Computed values

Cd2ZnCl6 [#12] by PBE+D3(BJ) (remark: without LO-TO splitting) → maximum zone-center phonon frequency (no LO-TO splitting) 236 1/cm
BaAu5 [P6/mmm], Sr substituting for Ba, 1 in 6 by r2SCAN meta-GGA → substitutional energy 0.06 eV
Sc2PCl3 [#123], Pb atom occupying a Sc lattice site (Pb_Sc), 1 out of 8 by DFT (PBE) (remark: doubtful) → average DOS within approximately ±0.4 eV of the Fermi level 0.336 states/eV per atom
tetragonal indium(II) telluride (101) surface [#140], d_slab = 11.1 Å by DFT (PBE) → surface formation energy 0.29 J m⁻²
ZrTaTe4 [#164], Cr atom occupying a Ta lattice site (Cr_Ta), 1 out of 4 by PET-OMat-S (machine-learned potential) (remark: doubtful: it includes the strain energy of another functional's geometry) → substitutional energy 0.39 eV
Cu2InAlO4 (11-20) surface [#164], d_slab = 7.7 Å by DFT (PBEsol) → surface formation energy 0.86 J m⁻²
spinel zinc gallium oxide [#227], N atom occupying an O lattice site (N_O), N doping level: 12.5% by DFT (PBE) → lattice parameter along the a axis 8.485 Å, mean dopant-site bond length (CN = 4) 2.005 Å, ΔV/V (per-atom volumes) 0.747 %
AgFeAs [#129] by DFT (PBE) → arithmetic mean of the Voigt and Reuss shear moduli 37.66 GPa, E_VRH 101.8 GPa, elastic constant C11 171.5 GPa, elastic constant C12 94.42 GPa, elastic constant C13 80.78 GPa, elastic constant C33 177.8 GPa
TiZn, (110) film, about 9 Å thick, with Al for the outermost Zn by DFT (PBEsol) → magnetic moment 0.12 μB/atom
NbMoSe4 [#187], neutral missing Se atom (v_Se) (next to 3 Mo), supercell of 24 atoms by rev-vdW-DF2 → average outward displacement of the defect's nearest neighbors -0.027 Å, largest host-atom relaxation distance 0.039 Å
PdPtTe2Se2 [#156], neutral missing Se atom (v_Se) (next to 3 Pt), vs. pure elements, 24 atoms/cell by DFT (PBEsol) → ΔEf 1.83 eV
titanium orthosilicate [#30] by r2SCAN meta-GGA → computed maximum bandgap in the neighbourhood of the Fermi energy 2.627 eV, computed gap between the highest occupied and lowest unoccupied levels 2.627 eV
LiGa3 [#221] by DFT (PBE) → average volume per atom 17.0 A^3/atom
CoNiAl2 (110) surface [#123], d_slab = 10.2 Å by DFT-LDA (remark: doubtful: it includes the strain energy of another functional's geometry) → surface formation energy 2.11 J m⁻²
metallic silver, Cd substitutional (Cd_Ag), 1 out of 27 by BLYP (remark: doubtful) → substitutional energy -0.29 eV
zirconium(IV) oxide, (010) film, ~8 Å thick by DFT (PBEsol) → ionization energy 3.74 eV
3R-calcium disilicide (10-11) surface, d_slab = 19.4 Å by revPBE → average DOS within approximately ±0.2 eV of the Fermi level 0.355 states/eV per atom
ordered Sc0.5In0.5N [#156] by DFT (PBE) → lattice parameter along the a axis 3.561 Å, length of lattice vector c 5.552 Å, D_calc 5.113 g/cm^3, mean NN distance 2.129 Å, average bond length from In to its 4 closest atoms 2.181 Å
Nb4SiTe4 [#55], sheet, 1 layer thick by PET-MAD-S 1.6+D3(BJ) (machine-learned potential) → energy of cleavage 0.37 J m⁻²
BiSb3S3Te3 [#8] by PBE+D3(BJ) → lattice parameter along the a axis 19.22 Å, cell length b 4.110 Å, length of lattice vector c 7.084 Å, D_calc 6.305 g/cm^3, mean NN distance 2.853 Å, conventional-cell β 97.47 degrees
ordered Mg0.8Zn0.2O [#87] by rigid-ion Morse (force field) (remark: without LO-TO splitting) → maximum zone-center phonon frequency (no LO-TO splitting) 609 1/cm
α-Si3N4 [P31c], neutral N vacancy (site 1 of 4), 28-atom cell, N-rich by BLYP (remark: doubtful: it includes the strain energy of another functional's geometry) → ΔEf 5.46 eV
Rb4Au7Sn2 [R-3m] by PET-OMat-S (machine-learned potential) → formation energy -0.37 eV atom⁻¹
Sn2GeSTe2 [P3m1], (11-20) surface, 6.3 Å film by DFT (PBEsol) → ionization energy 4.52 eV